* Sn5GeS2Se2Te2 (Cm): DFT-PBEsol formation energy per atom -0.35 eV per atom
* TiHfNbIr (F-43m, cubic): DFT-HSE06 (remark: doubtful: it includes the strain energy of another functional's geometry) formation energy per atom -0.48 eV per atom
* CaTlSeI (R3m, rhombohedral): r2SCAN+rVV10 formation energy per atom -1.55 eV per atom
* ordered Mg0.25Hg0.375Zn0.375Se (P3m1, trigonal): DFT (LDA) (remark: doubtful: it includes the strain energy of another functional's geometry) formation energy per atom -0.59 eV per atom
* PbGeSnSSe2 (Amm2, orthorhombic): SevenNet-0 (machine-learned potential) formation energy per atom -0.38 eV per atom
* ordered Ge0.875Sn0.125 (Cm, monoclinic): DFT-HSE06 formation energy per atom 0.03 eV per atom
* HfRhPtAu (Pmmm, orthorhombic): RPA@r2SCAN formation energy per atom -0.84 eV per atom
* ordered Zn0.5Hg0.5Te (P3m1, trigonal): r2SCAN+SOC formation energy per atom -0.36 eV per atom
* Cs2ZrCl6 (P-3m1, trigonal): PET-OMAD-S (machine-learned potential) formation energy per atom -2.06 eV per atom [measured: Cs2ZrCl6 (Fm-3m): formation enthalpy = -1992 kJ/mol (298 K)]
* Ti2V3 (Fmmm, orthorhombic): MACE-MPA-0 (machine-learned potential) formation energy per atom 0.07 eV per atom
* Nb3CuN (Pm-3m, cubic): MACE-MPA-0 (machine-learned potential) formation energy per atom -0.45 eV per atom
* RuIr2Si2 (P-3m1, trigonal): DFT (LDA) formation energy per atom -0.53 eV per atom
* MgGa2 (P-62m, hexagonal): PET-OMAD-S (machine-learned potential) formation energy per atom -0.06 eV per atom [measured: MgGa2 (phase not stated): formation enthalpy = -34.2 kJ/mol (referred to solid Mg and solid Ga)]
* YScZn6 (P4/mmm, tetragonal): DFT-r2SCAN formation energy per atom -0.31 eV per atom
* ordered ZrS0.5SeTe0.5 (P3m1, trigonal): optB86b-vdW formation energy per atom -1.34 eV per atom
* ordered Rb0.5K0.5CaAs (P4mm, tetragonal): WC (remark: doubtful: it includes the strain energy of another functional's geometry) formation energy per atom -0.85 eV per atom
* Mg2Cd4S3Se3 (Cm): DFT-PBEsol formation energy per atom -0.78 eV per atom
* Sc4InGeC2 (P-6m2, hexagonal): DFT (LDA) (remark: doubtful: it includes the strain energy of another functional's geometry) formation energy per atom -0.65 eV per atom
* YAgTe2 (Pmm2, orthorhombic): DFT-HSE06 (remark: doubtful: it includes the strain energy of another functional's geometry) formation energy per atom -1.03 eV per atom
* SnZn3SSe3 (Pmm2, orthorhombic): vdW-DF3-opt2 formation energy per atom -0.53 eV per atom
* Pb2SiC (P3m1): DFT-PBEsol formation energy per atom 0.64 eV per atom
* SrZrPbO5 (P-1, triclinic): BLYP (remark: doubtful: it includes the strain energy of another functional's geometry) formation energy per atom -2.45 eV per atom
* Cd2HgZn3Se6 (P3m1): MACE-MPA-0+D3(BJ) (machine-learned potential) formation energy per atom -0.54 eV per atom
* Zr4CuSnC2 (P-6m2): DFT-HSE06 (remark: doubtful: it includes the strain energy of another functional's geometry) formation energy per atom -0.69 eV per atom
* CaPtGa6 (P4/mmm): optB86b-vdW (remark: doubtful: it includes the strain energy of another functional's geometry) formation energy per atom -0.47 eV per atom
* ordered Mg0.375Hg0.375Zn0.25O (P4mm, tetragonal): DFT (LDA) (remark: doubtful: it includes the strain energy of another functional's geometry) formation energy per atom -1.47 eV per atom
* Mg4PdIn (I422, tetragonal): DFT-HSE06 formation energy per atom -0.33 eV per atom
* SnSi2CGe2 (Imm2, orthorhombic): DFT-HSE06 formation energy per atom 0.41 eV per atom
* LiSnP (P6_3mc, hexagonal): PET-OMAD-S (machine-learned potential) (remark: doubtful: it relaxed to a cell whose proportions differ from the given one's by over 8%) formation energy per atom -0.18 eV per atom
* ordered Cs0.4Li0.6I (C2/m, monoclinic): DFT-PBEsol formation energy per atom -1.51 eV per atom
* HfTaNbAl9 (Fmm2, orthorhombic): GAM formation energy per atom -0.37 eV per atom
* MgSbS2Br (C2/m, monoclinic): DFT-HSE06 formation energy per atom -0.98 eV per atom